DFT results

Mg3ZnS4 (P-43m); r2SCAN shifted to the HSE06 gap; long-wavelength index of refraction: 2.04; ion-clamped dielectric constant: 4.16; refractive index n (λ = 589 nm): 2.10; ν_d: 23; absorption threshold for vertical transitions at α = 1 μm⁻¹: 4.12 eV; theoretical absorption onset energy minus bandgap: 0.02 eV
SrLaNi2Sn4 (Amm2, orthorhombic); r²SCAN; nearest-neighbour Ni–Sn distance: 2.47 angstrom; nearest-neighbour La–Sn distance: 3.41 angstrom; nearest-neighbour Sr–Sn distance: 3.41 angstrom
SrMgNi8Sn4 (I422, tetragonal); r²SCAN; number of electrons in occupied 3d states per Ni atom: 9.0; occupied Ni 3d band centre relative to E_F: -1.71 eV; number of electrons in occupied 5s states per Sn atom: 1.5; occupied Sn 5s band centre relative to E_F: -8.21 eV; number of electrons in occupied 5p states per Sn atom: 3.2; occupied Sn 5p band centre relative to E_F: -3.60 eV
RbNiH3 (P6_3/mmc, hexagonal); r²SCAN; electron DOS effective mass: 2.1 m_e; CB effective density of states at 300 K: 7.8e+19 per cm³; energy distance to the next-lowest conduction band with the same spin orientation: 0.00 eV; hole effective mass: 1.6 m_e; m*_DOS,h: 6.9 m_e; 300 K effective density of valence-band states N_V: 4.5e+20 per cm³